DFT results

When magnesium on the aluminum site next to nitrogen on the oxygen site in θ-Al₂O₃ (charge +1, spin 1/2, on the O site with 3 Al at a mean 1.83 Å and the Al site with 6 O at a mean 1.93 Å, about C1 symmetry, nucleus: Al with 5 O at 1.87 to 1.93 Å and 1 N at 2.10 Å, 2.1 Å from the atom with the most spin) is calculated with HSE06 hybrid DFT (remark: the isotropic part lacks core polarization), the principal ²⁷Al hyperfine value (smallest in size) is -10.6 MHz, the principal ²⁷Al hyperfine value (middle in size) is -14.1 MHz and the principal ²⁷Al hyperfine value (largest in size) is -14.4 MHz.